Calculated properties

Q: What does QSGW give for LiNOTi (Pmmn)?
A: The theoretical electronic band gap is 2.67 eV.